PBEsol+D3 predicts that N (elemental nitrogen) (P63/mmc) (+2% biaxial strain parallel to (0001), zero out-of-plane strain) (remark: doubtful) has a hole mass (harmonic mean over directions) of 3.447 m_e. mBJ predicts that CdZnTe2 (Pna21) (-1.2% uniaxial strain along [001]) has a hole mass (harmonic mean over directions) of 0.335 m_e. PBEsol gives LiBeP (P63/mmc) a hole mass (harmonic mean over directions) of 0.464 m_e. PBEsol gives AgZn2GaS4 (Ama2) a hole mass (harmonic mean over directions) of 0.340 m_e and an energy relative to the I-42m order of 38.71 meV/atom. LDA gives C4H4BI3N2 (P-1) (remark: doubtful) a hole mass (harmonic mean over directions) of 1.621 m_e. PBEsol gives InF3 (indium trifluoride) (R-3c) a hole mass (harmonic mean over directions) of 2.797 m_e. r²SCAN+D3(BJ) gives HfSSe5Sn2 (P3m1) (+1.5% strain along the [1-100] axis, no transverse cell relaxation) a hole mass (harmonic mean over directions) of 0.663 m_e, an energy relative to the unstrained cell of 2.045 meV/atom and a uniaxial stress, positive in tension of 1.766 GPa. PBEsol gives Cl6KLiMn (P312) (remark: doubtful) a hole mass (harmonic mean over directions) of 3.595 m_e. PBEsol predicts that CaZnO2 (Pmmn) (remark: doubtful) has a hole mass (harmonic mean over directions) of 0.852 m_e. r²SCAN+D3(BJ) predicts that S3SeSn2 (C2/m) (-1% (001) biaxial strain) has a hole mass (harmonic mean over directions) of 0.602 m_e, an energy relative to the unstrained cell of 1.362 meV/atom and a mean in-plane stress, positive in tension of -0.861 GPa. r²SCAN+D3(BJ) gives C2H8Cl2N4Se2Zn (P-1) (remark: doubtful) a hole mass (harmonic mean over directions) of 4.372 m_e. MVS gives ZnSe (zinc monoselenide) (R-3m) a hole mass (harmonic mean over directions) of 0.718 m_e. As measured, ZnSe (phase not stated) has a hole mass of 0.6 m_e (300 K, zincblende and wurtzite not distinguished).